DFT results

compound & space group & case & theory & remark & ionization energy [eV] & measured \\
\hline
rhombohedral Bi2Te3 & R-3m & sheet, 1 layer & HSE06 & - & 5.77 & Bi2Te3 (R-3m): ionisation energy = 5.3 eV (photoemission threshold) \\
S$_{4}$Sb$_{6}$Se$_{2}$Te$_{3}$ & - & two-dimensional structure & HSE06 & doubtful & 5.23 & - \\
tetragonal Br$_{4}$Cl$_{2}$MnTl$_{2}$ & I4/mmm & (101) facet, d$_{slab}$ = 17.1 Å & r²SCAN+rVV10 & - & 6.81 & - \\
rhombohedral F$_{6}$MoV & R$\bar{3}$ & (10$\bar{1}$0) facet, d$_{slab}$ = 7.4 Å & r²SCAN+rVV10 & - & 6.47 & - \\
tetragonal Ag$_{2}$CdGeS$_{4}$ & I$\bar{4}$2m & (100) facet, d$_{slab}$ = 11.2 Å & r2SCAN & - & 6.40 & - \\
orthorhombic HLa$_{2}$LiO$_{3}$ & Immm & (010) facet, d$_{slab}$ = 3.7 Å & BLYP+D3 & - & 4.32 & - \\
arsenopyrite-type AsFeTe & - & (010) facet, d$_{slab}$ = 9.1 Å & r2SCAN & - & 5.21 & - \\
tetragonal AlBaFSi & P4/nmm & (101) facet, d$_{slab}$ = 11.5 Å & HSE06 & - & 3.94 & - \\
TiMnO4 & I-4m2 & (100) surface, 7.4 Å film & BLYP & - & 6.12 & - \\
beta-HNSr & - & (010) facet, d$_{slab}$ = 5.8 Å & TASK & - & 2.16 & - \\
YInI6 & - & neutral Y-on-In antisite in a sheet, 32-atom cell & HSE12s & - & 7.29 & - \\
orthorhombic Mg$_{2}$O$_{3}$Sr & Immm & (010) facet, d$_{slab}$ = 4.1 Å & HSE06 & - & 5.83 & - \\
orthorhombic Ag$_{2}$CdSe$_{2}$SiTe$_{2}$ & Fmm2 & (110) facet, d$_{slab}$ = 9.1 Å & PBEsol & - & 5.26 & - \\
Ca3N2 & P-3m1 & (10-11) surface, 8.9 Å film & HSE06 & - & 2.81 & - \\
Rb$_{2}$LiRhBr$_{6}$ & P-3m1, no. 164 & (10-10) face, 18.9 Å film & HSE06 & - & 6.34 & - \\
rhombohedral CsLaTe$_{2}$ & R3m & (11$\bar{2}$0) facet, d$_{slab}$ = 4.7 Å & r2SCAN & - & 5.00 & - \\
rhombohedral In$_{2}$P$_{2}$Sr & R$\bar{3}$m & (11$\bar{2}$0) facet, d$_{slab}$ = 4.1 Å & PBEsol & - & 3.83 & - \\
YAgS2 & C2/m & (110) surface, 11.5 Å film & TASK & - & 5.52 & - \\
Rb5H3Cl2 & C2/m & (010) surface, 8.7 Å film & r²SCAN+D4 & doubtful: the cells may differ in a second way, such as a distortion that only some of them made, so their differences needn't come from the stated change & 3.67 & - \\
monoclinic H$_{3}$HgP & P2$_{1}$/m & two-dimensional structure, 1L & HISS+SOC & - & 5.92 & - \\
orthorhombic dicalcium plumbide (Ca$_{2}$Pb) & Pnma & (100) facet, d$_{slab}$ = 18.4 Å & LDA & - & 2.70 & - \\
ilmenite-type ZnGeO3 & R-3 & (10-11) surface, 16.5 Å film & HSEsol & - & 8.19 & - \\
Cs3BAs2 & C2/c & (110) surface, 6.7 Å film & HSE06 & - & 2.62 & - \\
monoclinic Ga$_{2}$In$_{2}$Se$_{5}$Te & Cm & two-dimensional structure, 2 ML & HISS & doubtful & 6.48 & - \\